Simulation summary

| Compound | Symmetry | Case | Method | Calculated bandgap [eV] | experiment |
|---|---|---|---|---|---|
| Th2Pd | I4/mcm | - | DFT (PBE) | 0.00 | band gap 0 eV (C16, a metal, no gap) |
| BaZnBr4 | Pnna | - | r2SCAN meta-GGA | 4.42 | - |
| CsAgCu2S2 | C2/m | - | r2SCAN+rVV10 | 1.78 | - |
| Cs5GdO4 | Cmc2_1 | - | r2SCAN meta-GGA | 2.04 | - |
| Ce2N3H | P3m1 | no spin | r2SCAN+rVV10 | 1.12 | - |
| Na4CO4 | C2/c | - | HSE06 hybrid DFT | 4.89 | - |
| Ba3Mg6Bi5Sb | Pnma | - | HSE06 hybrid DFT | 1.14 | - |
| LaNiSb2 | P4/nmm | - | r2SCAN+rVV10 | 0.00 | - |